Simulation summary

formula; symmetry; method; energy of formation [eV/atom]
Nb4TeSe; Imma; rVV10; -0.36
ordered Sn0.25Ge0.75S2; C2/m, monoclinic; optB88-vdW; -0.37